Simulation summary

crystal; symmetry; functional; result
Pb2MgNb2O10; P21; r2SCAN meta-GGA; net magnetic moment 0.00 μB/atom
Cs4LiSnWO3F9; R3m; r2SCAN meta-GGA; net magnetic moment 0.00 μB/atom
Hf2BN; Cmcm; r2SCAN meta-GGA; bulk modulus 231 GPa
Li2BaMg2SiTe2; R-3m; DD-r²SCANH with spin-orbit coupling; theoretical band gap 1.24 eV